LDA predicts that Zr8CN (Fm-3m, #225) (remark: doubtful: it includes the strain energy of another functional's geometry) has a formation energy of -0.57 eV per atom.
vdW-DF-C09 gives SrAg (R-3m, #166) a formation energy of -0.17 eV per atom.